Calculated properties

ωB97M-V//r2SCAN+rVV10 with a CCSD(T) cluster correction predicts that the reaction O-InMe2* + H2O + H2O → O-InMe(OH)* + CH4 + H2O (co-reactant's ligand exchange; following O-H* + InMe3 → O-InMe2* + CH4; the grafted In is bonded to one O and one OH of the surface) on α-cristobalite SiO2(101) with 4.9 single Si-OH groups per nm² (A = 1.63 nm² per surface cell) (remark: r2SCAN+rVV10 missed its lab check on barriers) has an activation energy from the adsorbed state of 1.41 eV, a ΔETS with reactants at infinite separation as reference of 0.18 eV, an Ea,rev (from adsorbed products) of 2.05 eV and an overall energy barrier including desorption (largest rise from any state to a later one) of 1.41 eV.
optB88-vdW//r2SCAN+rVV10 predicts that the reaction C6H6N* + H2O → aniline + OH* at a full inhibitor layer of aniline (bound by aniline + OH* → C6H6N* + H2O; 4.5 per nm²) on amorphous Al2O3 with 7.2 OH per nm² (1.11 nm² cell) (remark: r2SCAN+rVV10 missed its lab check on layers' densities and losses; a higher saddle may lie on the way; one patch of a glass that a learned potential made; the slab has a lower form) has an activation barrier from the adsorbed state of 1.26 eV and a ΔE‡ relative to the separated reactants of 0.35 eV.
r2SCAN+rVV10 predicts that the reaction Ru(dmbd)(CO)3 → Ru(dmbd)(CO)2* + CO (Ru(dmbd)(CO)3 = tricarbonyl(2,3-dimethylbutadiene)ruthenium) on amorphous TiO2 surface with an OH density of 4.1 nm⁻² (A = 1.46 nm² per cell) (remark: this method missed its lab check on barriers; one patch of a glass that a learned potential made) has an activation barrier from the adsorbed state of 1.78 eV and a ΔE‡ relative to the separated reactants of 0.77 eV.
rev-vdW-DF2//r2SCAN+rVV10 predicts that the reaction Zn (adatom) + In (top layer) → Zn (top layer) + In (adatom) (an adatom's exchange into the top layer) on InN(10-10) surface without adsorbates (A = 1.61 nm² per surface cell) (remark: not checked against measurements) has an energy barrier of 0.90 eV and an Ea,rev of 1.65 eV.